First-principles data

gas-phase reaction Ru(chd)(CO)2 + C6H5OH → RuH(OC6H5)(chd)(CO)2, second reactant: a molecular model of a phenolic hydroxyl; surface modeled: an oxidised carbon mask, or a resist; chd: 1,3-cyclohexadiene by transition-state theory with Eckart tunneling on r2SCAN-D4//ωB97X-D3(BJ) (remark: not checked against measurements) => log₁₀ of the rate coefficient in cm³ molecule⁻¹ s⁻¹ at 100 °C in the high-pressure limit -25.4, log₁₀ of the rate coefficient in cm³ molecule⁻¹ s⁻¹ at 200 °C in the high-pressure limit -23.5, log₁₀ of the rate coefficient in cm³ molecule⁻¹ s⁻¹ at 300 °C in the high-pressure limit -22.3, log₁₀ of the rate coefficient in cm³ molecule⁻¹ s⁻¹ at 400 °C in the high-pressure limit -21.4
HfCl$_4$ adsorbed at the bare (010) face of β-Ga$_2$O$_3$, coverage 0.73 per nm², reacted: split into HfCl3 (on Ga and O) and Cl (on Ga), 1 Hf-Cl bond opened by HSE06-D3//r2SCAN+rVV10 (remark: not checked against measurements; the surface is metastable, as it has a lower form; other products may be lower) => reaction energy for chemisorption from the gas, with reaction at the surface (negative = exothermic) -4.68 eV
wurtzite CdS (P63mc), Si on Cd's site by r2SCAN+rVV10 with HSE06 band edges + a hydrogenic model with r2SCAN's band mass => trap level E$_t$ − E$_v$ (+/2+) 2.11 eV, trap depth E$_c$ − E$_t$ (+/2+) 0.12 eV, trap level E$_t$ − E$_v$ (0/+) 2.20 eV, trap depth E$_c$ − E$_t$ (0/+) 0.03 eV
diffusion of the Si vacancy along the (011) twin boundary in C54 TiSi2, cell setting with a < b < c by r²SCAN (remark: not checked against measurements) => migration activation energy E$_a$,m parallel to [100] 0.62 eV, migration activation energy E$_a$,m parallel to [01$\bar{1}$] 0.77 eV, excess migration barrier over bulk for the easiest direction 0.23 eV, migration barrier in the easiest direction minus the bulk's, plus the segregation energy -0.14 eV
CsCl-type IrAl with a Σ3 (22$\bar{1}$)/(001)[1$\bar{1}$0] asymmetric tilt grain boundary by RPBE (remark: not checked against measurements) => interfacial work of separation 3.25 J/m2
F segregated at the Σ5 (310)[001] symmetric tilt grain boundary in fcc Ir, one solute per 0.94 nm² of boundary area by RPBE (remark: only its sign in r2SCAN was checked against measurements; a lower, rearranged form isn't counted) => effect of solute on work of separation, per solute atom, Rice-Wang (positive = cohesion-enhancing, negative = embrittling), ground-state solute site on either fracture surface -3.37 eV
amorphous SiO$_2$ with one OH group to six Si, containing one interstitial Li atom, Fermi level in the centre of the gap by r²SCAN (remark: not checked against measurements; the glass is a bond-switching model) => energetically favored charge state 1 e
α-In$_2$Se$_3$-type In$_2$S$_3$ monolayer, in a form with sixfold metals and the middle anion moved along a lattice vector, on its own relaxed lattice by LDA (remark: not checked against measurements) => energy relative to the polar form -74.66 meV per 5-atom cell
bare (100) face of TiN, reaction ethanedithiol → C2H5S2* + H* (by S-H scission, with the H going to the surface's N; ethanedithiol = 1,2-ethanedithiol), surface cell area 1.16 nm² by optB88-vdW//r2SCAN+rVV10 (remark: not checked against measurements) => reaction energy from the separated reactants to the adsorbed products -1.39 eV
cleavage of chlorine from surface-bound SiBr$_2$Cl$_2$, with SiBr$_2$Cl and Cl both staying adsorbed, on NbSi$_2$(10$\bar{1}$2) terminated by silicon by harmonic transition-state theory on RPBE//rev-vdW-DF2 (remark: a lower path, on which other bonds change too, may exist; the reactant is unbound in this method, so this means little) => log10 of the rate constant of the forward reaction in s⁻¹ at 200 °C 5.3, log10 of the rate constant of the forward reaction in s⁻¹ at 300 °C 6.5, log10 of the rate constant of the forward reaction in s⁻¹ at 400 °C 7.4
wurtzite-type ZnO with beryllium substituted on 4.17% of the cation sites, zero stress, single Zn$_{46}$Be$_2$O$_{48}$ SQS, homogeneous polarization switching via the nonpolar h-BN-like phase by GGA-PBEsol (remark: the same calculation in r2SCAN+rVV10 missed its lab check; real films switch at far lower fields) => intrinsic coercive field from the maximum slope of the switching path, forward 21.3 MV/cm, intrinsic E$_c$ from the steepest slope of the path (backward) 21.3 MV/cm
a single Mo adatom on Ru(0001) under 1.5% of biaxial tension by r2SCAN+rVV10 => shortest distance to an Ru atom at the transition state of the lowest-barrier hop 2.25 Å, height h at the TS of the most favorable hop, above the top atom of the clean surface 1.66 Å, net Bader charge at the saddle point of the lowest-energy hopping path 0.49 e, unsigned Hirshfeld spin moment of the adatom in the transition state for the easiest hop 0.00 Bohr magnetons
gaseous InCl2(NH2), name: amidodichloroindium by ωB97M-V without VV10//ωB97X-D3(BJ) (remark: not checked against measurements) => rotationally averaged electronic polarisability in the static limit 10.7 Å^3
gaseous VCl, name: vanadium monochloride by binary-encounter-Bethe (BEB) theory on Hartree-Fock orbitals with an ωB97M-V threshold (remark: not checked against measurements; its ionization threshold is unsure; Hartree-Fock's electronic state may differ from DFT's) => peak value of the total electron ionisation cross-section Q$_{ion}$ 7.43 Å², electron energy at the ionization cross section maximum 64 eV
(101)-oriented α-cristobalite SiO$_2$ with 4.9 single surface silanol groups per square nanometer, etch step (*O)3Ge(OH) + HF(g) → (*O)3GeF + H2O(g) (HF replacing OH; Ge in place of the reacting Si atom), cell area 1.63 nm² by HSE06-D3(BJ)//r2SCAN+rVV10 with a ωB97M-V cluster correction (remark: not checked against measurements) => ΔE$_{ads}$ prior to reaction (< 0 when bound) -0.59 eV, E(separated products) − E(separated reactants) -0.11 eV, ΔE (separated reactants → adsorbed products) -0.78 eV, desorption energy E$_{des}$ of the volatile product 0.67 eV
free-standing (111) slab of cubic (Fm-3m) HfO$_2$ with 5 cation layers, no adsorbates, symmetry imposed by one-shot HSE06 on r2SCAN+rVV10 orbitals and geometries (remark: not checked against measurements; keeps its phase only while its symmetry is held) => surface energy γ (mean of both faces) 0.98 J/m2, excess energy over the monoclinic bulk crystal (space group P21/c) 507.4 meV per cation